Simulation summary

Calculations on a Te_As center (site 3 of 5) in Al₃In₃PAs₅ (space group Pm, #6) (on 1 of 10 sublattice sites) with r2SCAN+rVV10 (remark: doubtful) yield a substitution energy E_sub of 1.13 eV.
Calculations on a neutral Nᵢ center in ordered Sc₀.₄Ga₀.₂Al₀.₄N (space group Imm2, #44) (supercell of 50 atoms) with r2SCAN yield a displacement d_max of the most displaced host atom of 0.708 Å.
With MS1, we obtain for the (100) surface of GaAlSb2 (space group Pmn21) (13.0 Å film) a valence band maximum below the vacuum level of 4.89 eV.
With PBEsol, we obtain for Ag₃Br₄Cl (space group Cm, #8) an average DOS within approximately ±0.4 eV of the Fermi level of 0.444 states/eV per atom and an energy of mixing ΔE_mix (reference states: Ag₃Cl₅ and Ag₃Br₅, both in space group C2/m) of 0.428 meV atom⁻¹.
Calculations on a (001) slab of Ga₄Ir₂Sc₃ (around 14 Å in thickness, indices relative to the ordered structure's axes, outermost Ga exchanged for Pb) with v2-sregTM yield an average DOS within approximately ±0.2 eV of the Fermi level of 0.399 states/eV per atom.
Calculations on a (112̄0) slab of PbMgF₆ (space group R3̄, #148) (8.0 Å thick) with HSE12 yield a calculated bandgap energy of 5.25 eV.
With r2SCAN, we obtain for a Hf_Ta center in Mn₃Ta₂Ge (space group R3̄m, #166) (on 1 of 8 sublattice sites) a unit cell dimension a of 4.948 Å, a c lattice constant of 12.00 Å, a mean dopant-site bond length (CN = 16) of 2.940 Å and a relative change in volume per atom of 1.671 %.
Calculations on the (010) surface of LaBrI2 (space group P21/m) (11.4 Å film) with r2SCAN+D4 yield an electron affinity χ of 3.67 eV.
Calculations on a neutral V_In center (site 3 of 5) in Sn₃GaIn₁₂ (space group P4/mmm, #123) (supercell of 32 atoms) with r2SCAN yield an average DOS within approximately ±0.4 eV of the Fermi level of 0.471 states/eV per atom.
Calculations on an In_Ge center in Tl₂CoGeO₆ (space group R3, #146) (on 1 of 4 sublattice sites) with HSE06 yield a net spin magnetization integrated over the cell of 13 Bohr magnetons and a maximum atom-resolved spin moment of 2.887 Bohr magnetons.
With PBEsol, we obtain for a neutral V_N center in InMn₇N₂ (space group P4/mmm, #123) (40-atom cell, chemical potentials of the pure elements) (remark: doubtful) a formation energy E_f of 1.66 eV.
With r2SCAN+rVV10+SOC, we obtain for a neutral Al vacancy (site 3 of 3) in La2Cu3ZnAl4 (space group P-4m2) (30-atom cell) an average DOS within approximately ±0.4 eV of the Fermi level of 0.584 states/eV per atom.